Q: What does PET-OMat-S (machine-learned potential) give for Ga₅C₃N (P6₃mc)?
A: The compression modulus is 128 GPa.